Computed values

Formula  Symmetry  Case  Theory  Remark  Result
ZrTi2Ru3  P4/mmm  -  PET-OMAD-S (machine-learned potential)  -  lowest optical phonon at the zone centre (negative if imaginary) 95.28 cm⁻¹
Ge2Bi2S5  R3m  -  rVV10  -  lowest optical phonon at the zone centre (negative if imaginary) 28.23 cm⁻¹
SiBr2Cl  C2/m  at 0.5 GPa  BEEF-vdW  -  lowest optical phonon at the zone centre (negative if imaginary) 18.79 cm⁻¹
ReMoS3Te  P3m1  -  optB88-vdW  -  lowest optical phonon at the zone centre (negative if imaginary) 25.54 cm⁻¹
Sb3Se2  R-3m  -3.6% biaxial strain in the (0001) plane  r²SCAN  -  lowest optical phonon at the zone centre (negative if imaginary) 23.37 cm⁻¹
NbLaCa2O6  R3  biaxially strained by -1% in the (0001) plane  r²SCAN  -  lowest optical phonon at the zone centre (negative if imaginary) 132.0 cm⁻¹; mean electronic relative permittivity 4.148; long-wavelength refractive index (mean over directions) 2.037; birefringence (extraordinary less ordinary index) -0.041
TaZr3C2N2  R-3m  biaxially strained by -1.5% in the (0001) plane  r²SCAN  -  lowest optical phonon at the zone centre (negative if imaginary) 113.8 cm⁻¹
ZrAl3-type InPd3  I4/mmm  biaxially strained by +1% in the (100) plane  r²SCAN  -  lowest optical phonon at the zone centre (negative if imaginary) 92.79 cm⁻¹
InAgTe2  I-42d  at p = 1 GPa  HISS  -  lowest optical phonon at the zone centre (negative if imaginary) 32.13 cm⁻¹
TlMgAlCl6  P312  -  vdW-DF2  -  lowest optical phonon at the zone centre (negative if imaginary) 45.15 cm⁻¹
Cs2KAt3  P-3m1  -  PET-MAD-S 1.6 (machine-learned potential)  doubtful: it relaxed to a cell whose proportions differ from the given one's by over 8%  lowest optical phonon at the zone centre (negative if imaginary) 24.64 cm⁻¹
PdMnHf2  Fm-3m  -  r²SCAN  -  lowest optical phonon at the zone centre (negative if imaginary) 150.4 cm⁻¹